Al3As2P [I-4m2]
functional: LDA
average volume per atom: 21.5 Å³ per atom

CaCu₄Pt [P-6m2]
functional: r2SCAN
average volume per atom: 15.4 Å³ per atom

NiPt [C2/m]
functional: CHGNet 0.3.0 (machine-learned potential)
average volume per atom: 13.3 Å³ per atom

PdNiGe2 [Pmn21]
functional: PBEsol
average volume per atom: 14.6 Å³ per atom

pyrochlore lanthanum hafnate [Fd-3m]
functional: PBE
average volume per atom: 14.4 Å³ per atom

MnZnS2 [P4/mmm]
functional: r2SCAN
average volume per atom: 16.9 Å³ per atom

Nb3CN2 [Amm2]
functional: PBE
average volume per atom: 11.8 Å³ per atom

Na2IrO3 [C2/m]
functional: MACE-MPA-0 (machine-learned potential)
average volume per atom: 11.8 Å³ per atom